Computed values

Formula & Space group & Case & Functional & Remark & Result \\
\hline
tetragonal Rh1 Ta1 Zn2 & P4mm & - & GGA-PBEsol & - & density of states within about 0.4 eV of the Fermi energy 0.468 states/eV per atom \\
monoclinic C5 Mo2 Si3 & Cm & neutral molybdenum vacancy (V_Mo), 30-atom simulation cell & HISS & doubtful: the average over energy may be far from the value at the Fermi level itself, and can even change the other way & density of states within about 0.4 eV of the Fermi energy 0.195 states/eV per atom \\
hexagonal In2 Ir1 Mg4 Ni1 & P-6m2 & - & GGA-PBEsol & - & density of states within about 0.4 eV of the Fermi energy 0.493 states/eV per atom; Voigt–Reuss–Hill shear modulus 29.34 GPa; VRH Young's modulus 78.71 GPa; elastic stiffness c11 142.1 GPa; elastic stiffness c12 94.72 GPa; elastic stiffness c13 39.77 GPa \\
trigonal ditantalum nitride & P-31m & boron substitutional on nitrogen (B_N) (site 2 of 2), on 1 of 9 sublattice sites & r²SCAN & - & density of states within about 0.4 eV of the Fermi energy 0.296 states/eV per atom \\
Mg2Pt6B & Fm-3m & Ag substituting for Mg, 1 in 8 & r²SCAN & - & density of states within about 0.4 eV of the Fermi energy 0.514 states/eV per atom \\
tetragonal La1 P2 Y1 & P4/mmm & - & HISS & - & density of states within about 0.4 eV of the Fermi energy 0.033 states/eV per atom \\
Y5AgZn2 & Fmmm & - & HSE12 & - & density of states within about 0.4 eV of the Fermi energy 0.725 states/eV per atom \\
tetragonal Ag2 Ba3 Mg1 & P4/mmm & - & PBEsol+D3(BJ) & - & density of states within about 0.4 eV of the Fermi energy 0.909 states/eV per atom \\
rhombohedral Al1 Pt1 Y4 Zn2 & R-3m & gallium substitutional on zinc (Ga_Zn), on 1 of 8 sublattice sites & GGA-PBEsol & - & density of states within about 0.4 eV of the Fermi energy 0.593 states/eV per atom \\
trigonal C4 Nb1 Ta4 Ti3 & P3m1 & neutral antisite titanium on the tantalum sublattice (Ti_Ta) (site 3 of 4), 48-atom simulation cell & GGA-PBEsol & - & density of states within about 0.4 eV of the Fermi energy 0.689 states/eV per atom \\
monoclinic Nb2 Pt1 S4 Se2 & C2/m & - & optB88-vdW & - & density of states within about 0.4 eV of the Fermi energy 0.171 states/eV per atom \\
trigonal Co2 Fe1 Mn1 Ni8 & P-31m & - & DFT-LDA & - & density of states within about 0.4 eV of the Fermi energy 1.378 states/eV per atom; spin polarisation in the vicinity of the Fermi level -30.67 %; maximum spin magnetic moment on a single atom 2.636 Bohr magnetons \\
Ti3WAl2 & P4/mmm & neutral W vacancy, 24-atom cell & r²SCAN+D3(BJ)-ATM & - & density of states within about 0.4 eV of the Fermi energy 0.750 states/eV per atom \\
cubic Ba1 In1 Pt4 & F-43m & - & TASK & doubtful & density of states within about 0.4 eV of the Fermi energy 0.291 states/eV per atom \\
tetragonal Ge1 Ti2 & I4/mcm & indium substitutional on germanium (In_Ge), on 1 of 8 sublattice sites & HSE & - & density of states within about 0.4 eV of the Fermi energy 0.403 states/eV per atom \\
Ba2Ag4InSn3 & C222 & Al substituting for Sn (5-fold site), 1 in 9 & HSE & - & density of states within about 0.4 eV of the Fermi energy 0.440 states/eV per atom \\